We ran PBE0 on In1 K1 S2 (C2/c, #15) and found that its formation energy is -1.1 eV/atom.